First-principles data

## clean Al(110) + 4.4 Cl/nm², recoil ejection of AlCl from the surface, kick along the outward normal to the group fragment of 1 Al and 1 Cl as a whole with ligands that it shared with its neighbours, which has 7 Al-Al, 1 Al-Cl and 1 Cl-Al bonds to the surface and whose Al lies 2.12 Å below the highest atom, 0.90 nm² cell at 0 K, one trajectory after a recoil of 3.208 eV
r²SCAN molecular dynamics results
magnetic moment within the fragment of 1 Al and 1 Cl's atomic spheres (at 186.82 fs): 0.00 μB
magnetic moment within the fragment of 1 Al and 1 Cl's atomic spheres (at 241.36 fs): 0.00 μB